First-principles data

SrMgGe2O6 [C2/c], at 300 K | DFT-r2SCAN | median mean free path (MFP) of heat-conducting phonons 39 nm | median heat-carrier speed 3.0 km/s | thermal-conductivity-weighted median phonon lifetime 11 ps
triclinic Fe14O15 [P-1, #2] | r2SCAN+U | vibrational free energy at 50 K 55 meV per atom | vibrational free energy at 100 K 54 meV per atom | vibrational free energy at 200 K 45 meV per atom | vibrational free energy at 298 K 27 meV per atom | vibrational free energy at 600 K -65 meV per atom | vibrational free energy at 1000 K -244 meV per atom